DFT results

* Ti₃GaC₂ (space group P6₃/mmc, no. 194): DFT-r2SCAN thermal pressure slope ∂Pth/∂T along a at 300 K 3.6 MPa/K, thermal pressure coefficient along the b axis at 300 K 3.6 MPa/K, thermal pressure slope ∂Pth/∂T along c at 300 K 3.3 MPa/K
* CsC₁₀ (space group Im3̄, no. 204), at 300 K: DFT-r2SCAN phonon frequency below which 50% of the heat is carried for a grain size of 100 nm 46 1/cm, phonon frequency below which 90% of the heat is carried for a grain size of 100 nm 80 1/cm
* BaAgBiSe3 (space group P21/m), electrons: r²SCAN with spin–orbit coupling (remark: The undoped crystal's own electrons and holes change the coefficient by 10 μV/K or more up to 10¹⁸ per cm³ at 600 K and up to 10¹⁹ at 900 K, and the second set's often at heavier doping and lower temperature too. Those values hang on the gap, and on giving electrons and holes the same relaxation time. r2SCAN usually makes a gap too narrow. HSE06 gives these bands a gap of 1.00 eV) largest ratio of power factor to scattering time at 300 K 6.1 ×10¹⁰ W/(m K² s), largest ratio of power factor to scattering time at 600 K 11 ×10¹⁰ W/(m K² s), largest ratio of power factor to scattering time at 900 K 15 ×10¹⁰ W/(m K² s)
* double perovskite NaBa₂IO₆, at 300 K: DFT-r2SCAN third-order anharmonic force in classically sampled thermal configurations as a percent of the harmonic force 14, percentage share of four-phonon interactions in the scattering of heat-conducting phonons 31, off-diagonal contribution to lattice thermal conductivity in percent 4
* MoO₃ (space group Pc, no. 7): r²SCAN+rVV10 and r²SCAN largest longitudinal piezoelectric stress constant 4.54 C/m², maximum longitudinal piezoelectric strain constant 118 pC/N, maximum shear piezoelectric coefficient d 242 pC/N, unsigned hydrostatic piezo coefficient dh 13.5 pC/N, maximum longitudinal g coefficient 149 mV m/N, square of the maximum thickness-mode electromechanical coupling factor 66.0 %
* NbMnSi (space group P-62m): DFT-r2SCAN averaged Nb self-IFC 205 N/m, averaged Mn self-IFC 177 N/m, averaged Si self-IFC 214 N/m
* Cs₃CdCl₅ (space group I4/mcm, no. 140): r²SCAN+rVV10 and r²SCAN Fröhlich coupling constant α for electrons 5.02, Eb (electron polaron) 89 meV, conduction-band polaron mass 2.2 m₀, average LO phonon energy 16 meV
* SrMg₂WN₄ (space group Pmn2₁, no. 31): DFT-r2SCAN frequency of the strongest IR mode 757 1/cm, intensity of the strongest infrared line 1975 km/mol, ΣI_IR 7724 km/mol, highest polar LO phonon frequency 935 1/cm